Calculations on half-Heusler IrZrAs [F4̄3m] with HSE06 yield a theoretical band gap of 1.06 eV.
Calculations on gallium phosphide with G0W0 with spin-orbit coupling yield a theoretical band gap of 2.38 eV. Measurements on GaP (F-43m) find a band gap of 2.3 eV (zinc-blende, indirect).
Calculations on ThY₇B₁₆ [P6/mmm] with LDA yield a theoretical band gap of 0.00 eV.
With HSE06, we obtain for VCr₂BO₆ [P2₁/c] a theoretical band gap of 3.09 eV.